Computed values

inverse spinel nickel ferrite [No. 91], pair: Fe Ni; PET-OMATPES, in a cluster expansion on structures that the potential relaxed and DFT didn't; ordering energy from an MLIP-based cluster expansion: 38 meV/atom
tetragonal Au₂Ta [No. 139]; PET-MAD, in a cluster expansion on structures that the potential relaxed and DFT didn't; ordering energy from an MLIP-based cluster expansion: 87 meV/atom
hexagonal Hf₈Tl₃Pb₃B₄Bi₂ [No. 187], pair: Bi Pb; PET-MAD, in a cluster expansion on structures that the potential relaxed and DFT didn't; ordering energy from an MLIP-based cluster expansion: 0.0 meV/atom